Computed values

r2SCAN run on amorphous InGaZnO4 with a low mass density of 4.75 g cm⁻³, O atom (neighbours Ga at 1.83 Å (which has 3 O), In at 2.03 Å (5 O), Zn at 2.10 Å (4 O); 3.14 Å from the defect) at an O vacancy (charge 0; the missing O was bonded to 1 In, 1 Ga and 1 Zn; nearest metals In at 1.6 Å, Ga at 1.7 Å, Zn at 1.8 Å, In at 3.7 Å and Zn at 4.0 Å) (remark: such values missed their lab check; a learned potential made the glass) finished: NQCC C_Q for ¹⁷O = -4.97 MHz, EFG asymmetry parameter η = 0.63